{"compound": "(0001)-oriented wurtzite-phase ZnO, surface-hydroxylated to 5.6 bridging OH groups/nm²", "system": "surface Zn atom (bonded to 4 O; 1.1 Å below the adsorbate-free surface's top heavy atom; one of 3 alike) beside reacted AlCl3 (split into AlCl2 (on O and Zn) and Cl (on Zn)), adsorbate coverage of 0.92 per nm²", "method": "HSE06 ΔSCF on r2SCAN+rVV10 geometries", "remark": "its lab check passed, but had no case like this; the slab has an unscreened polarization field; the slab's own field lowers the top's lines by roughly 0.2 eV against the substrate's; its calibration, in a metal, may not carry over; other products may be lower", "Zn 2p3/2 core-level binding energy (CLBE, from the surface's pre-adsorption vacuum level, aligned to one measured peak) [eV]": 1024.56}
{"compound": "amorphous InGaZnO₄ with 6.9 OH groups/nm²", "system": "surface Zn atom (bonded to 4 O; 2.6 Å below the adsorbate-free surface's top heavy atom) beside intact adsorbed (3-dimethylaminopropyl)dimethylindium, adsorbate coverage of 0.86 per nm²", "method": "HSE06 ΔSCF on r2SCAN+rVV10 geometries", "remark": "its lab check passed, but had no case like this; one small patch, and a learned potential made the glass; the surface is metastable, as it has a lower form; partly dissociated, with a bond stretched by over 18%; its calibration, in a metal, may not carry over; a bond of the surface opens", "Zn 2p3/2 core-level binding energy (CLBE, from the surface's pre-adsorption vacuum level, aligned to one measured peak) [eV]": 1025.91}
{"compound": "Ru(0001) surface with a 1/4 ML p(2×2) oxygen adlayer in hcp hollow sites", "system": "Zn atom (bonded to 2 C, and to Ru of the surface) of intact adsorbed ZnMe2, adsorbate coverage of 0.99 per nm²", "method": "r2SCAN ΔSCF on r2SCAN+rVV10 geometries", "remark": "its lab check passed, but had no case like this; its calibration, in a metal, may not carry over; at best metastable, as a reacted form is lower", "Zn 2p3/2 BE (vs. EF, one-point calibration to experiment) [eV]": 1021.32}